First-principles data

ordered HgBr0.5I0.5 (I4mm, no. 107), +1% biaxial strain in the (110) plane by DFT (LDA) => orientationally averaged effective hole mass (harmonic average) 0.457 m_e, total energy per atom referenced to zero strain 1.697 meV/atom, avg. in-plane stress (+ = tension) 0.870 GPa